{"compound": "HfWO5", "space_group": "Pm", "method": "PET-OMat-S (machine-learned potential)", "wavenumber of the lowest-lying optical phonon at the Brillouin zone centre (negative if imaginary) [1/cm]": 57.46}
{"compound": "Ga2AlAs2Bi", "space_group": "P3m1", "method": "PET-OMAD-S (machine-learned potential)", "wavenumber of the lowest-lying optical phonon at the Brillouin zone centre (negative if imaginary) [1/cm]": 24.30}
{"compound": "orthorhombic CsRbHg4As2", "space_group": "Pmm2", "method": "PBEsol", "wavenumber of the lowest-lying optical phonon at the Brillouin zone centre (negative if imaginary) [1/cm]": 21.99}
{"compound": "W2IrPtNi2", "space_group": "P4mm", "method": "PBEsol", "wavenumber of the lowest-lying optical phonon at the Brillouin zone centre (negative if imaginary) [1/cm]": 74.36}
{"compound": "tetragonal Zn2InP2", "space_group": "I4/mmm", "method": "HSE06", "wavenumber of the lowest-lying optical phonon at the Brillouin zone centre (negative if imaginary) [1/cm]": -44.78}
{"compound": "orthorhombic nickel trialuminide (NiAl3)", "space_group": "Pmmm", "system": "(001) biaxial strain, ε∥ = +1.6%, ε⊥ = 0", "method": "PET-OMAD-S (machine-learned potential)", "wavenumber of the lowest-lying optical phonon at the Brillouin zone centre (negative if imaginary) [1/cm]": 142.4}
{"compound": "cubic BaSiCl6", "space_group": "Fm-3m", "method": "PET-MAD-S 1.6 (machine-learned potential)", "wavenumber of the lowest-lying optical phonon at the Brillouin zone centre (negative if imaginary) [1/cm]": -47.09}
{"compound": "tetragonal Sr4ZnCd", "space_group": "P4/nmm", "method": "PET-MAD-S 1.6 (machine-learned potential)", "wavenumber of the lowest-lying optical phonon at the Brillouin zone centre (negative if imaginary) [1/cm]": 20.72}
{"compound": "In3Ag2Co2Sb3", "space_group": "P3m1", "method": "PET-OMat-S (machine-learned potential)", "wavenumber of the lowest-lying optical phonon at the Brillouin zone centre (negative if imaginary) [1/cm]": 37.62}
{"compound": "tetragonal Hf5IrGa2", "space_group": "I4/mmm", "method": "PBEsol", "wavenumber of the lowest-lying optical phonon at the Brillouin zone centre (negative if imaginary) [1/cm]": 83.72}
{"compound": "tetragonal AgCu", "space_group": "P4/mmm", "method": "PET-OMAD-S (machine-learned potential)", "wavenumber of the lowest-lying optical phonon at the Brillouin zone centre (negative if imaginary) [1/cm]": 152.9}
{"compound": "Cs2SCl4Br2", "space_group": "I4/mmm", "method": "LDA", "wavenumber of the lowest-lying optical phonon at the Brillouin zone centre (negative if imaginary) [1/cm]": 59.02}
{"compound": "Sc4Bi3Se", "space_group": "Cmmm", "method": "PET-OMAD-S (machine-learned potential)", "wavenumber of the lowest-lying optical phonon at the Brillouin zone centre (negative if imaginary) [1/cm]": 34.09}
{"compound": "hexagonal ScCo3B2", "space_group": "P6/mmm", "method": "vdW-DF2", "wavenumber of the lowest-lying optical phonon at the Brillouin zone centre (negative if imaginary) [1/cm]": 113.3}
{"compound": "CeGaO3", "space_group": "R-3c", "method": "SevenNet-l3i5 (machine-learned potential)", "wavenumber of the lowest-lying optical phonon at the Brillouin zone centre (negative if imaginary) [1/cm]": -41.90}
{"compound": "Ag3Cu", "space_group": "Pmmn", "method": "MACE-MPA-0 (machine-learned potential)", "wavenumber of the lowest-lying optical phonon at the Brillouin zone centre (negative if imaginary) [1/cm]": 63.66}
{"compound": "tetragonal U2Cu2In", "space_group": "P4/mbm", "method": "MACE-MPA-0 (machine-learned potential)", "remark": "not the ground state", "wavenumber of the lowest-lying optical phonon at the Brillouin zone centre (negative if imaginary) [1/cm]": 31.73}
{"compound": "cubic Pb2AlNbO6", "space_group": "Fm-3m", "method": "vdW-DF2", "wavenumber of the lowest-lying optical phonon at the Brillouin zone centre (negative if imaginary) [1/cm]": 37.96}
{"compound": "monoclinic Cd2LaAuTe4", "space_group": "P2/m", "method": "PET-OMat-S (machine-learned potential)", "wavenumber of the lowest-lying optical phonon at the Brillouin zone centre (negative if imaginary) [1/cm]": -48.27}
{"compound": "tetragonal Lu2MoO6", "space_group": "I-42m", "method": "PET-OMAD-S (machine-learned potential)", "wavenumber of the lowest-lying optical phonon at the Brillouin zone centre (negative if imaginary) [1/cm]": -85.26}
{"compound": "tetragonal Li2InBS4", "space_group": "I-4", "method": "PET-OMAD-S (machine-learned potential)", "wavenumber of the lowest-lying optical phonon at the Brillouin zone centre (negative if imaginary) [1/cm]": 105.4}
{"compound": "monoclinic Nb2PdS4", "space_group": "C2/m", "method": "PBEsol", "wavenumber of the lowest-lying optical phonon at the Brillouin zone centre (negative if imaginary) [1/cm]": 96.80}
{"compound": "cubic titanium(II) hydride", "system": "uniaxial [110] strain of +2%, laterally clamped", "method": "LDA", "wavenumber of the lowest-lying optical phonon at the Brillouin zone centre (negative if imaginary) [1/cm]": 1115}
{"compound": "orthorhombic Rb2PdF3Cl", "space_group": "Amm2", "method": "SevenNet-0 (machine-learned potential)", "wavenumber of the lowest-lying optical phonon at the Brillouin zone centre (negative if imaginary) [1/cm]": 60.32}